DFT results

crystal & symmetry & case & functional & result \\
\hline
Ca1 O8 Sr1 W2 & I$\bar{4}$ & - & PET-MAD-S 1.6 (machine-learned potential) & c$_{44}$ 33.61 GPa; Poisson's ratio (Hill) 0.308; polycrystalline P-wave velocity 4.580 km s⁻¹; aggregate shear-wave velocity V$_{S}$ 2.411 km s⁻¹; θ$_{D}$^el 334.3 K \\
Pd5 Te1 V1 & P4/mmm & uniaxial strain ε = -0.75% along [001] & GGA-PBEsol & unit cell dimension a 3.892 Å; c-axis length 7.566 Å; D$_{calc}$ 10.30 g/cm³; mean NN distance 2.713 Å; minimum distance from V to its nearest neighbors 2.714 Å; distance from vanadium to the furthest atom in its first coordination sphere 2.752 Å \\
F4 Sn1 & C2/c & - & PET-OMat-S+D3(BJ) (machine-learned potential) & wavenumber of the lowest-lying optical phonon at the Brillouin zone centre (negative if imaginary) 114.0 cm-1 \\
Al8 P5 Sb3 & Amm2 & - & GGA-PBEsol & ΔE$_{f}$ -0.35 eV/atom \\
CuPt-ordered In$_{2}$AsSb & R3m & - & r²SCAN & D(E) averaged from about 0.4 eV below to about 0.4 eV above E$_{F}$ 0.053 states/eV per atom \\
MgGa6Al & P4/mmm & - & GGA-PBEsol & D(E) averaged from about 0.2 eV below to about 0.2 eV above E$_{F}$ 0.352 states/eV per atom \\
Ac2 O4 Zn1 & I4/mmm & +0.5% (001) biaxial strain & GGA-PBEsol & electron effective mass 0.49 m₀ \\
Hg1 Te5 Zn4 & R3m & uniaxial strain ε = +1% along [0001] & GGA-PBEsol & average volume per atom 29.4 Å^3/atom \\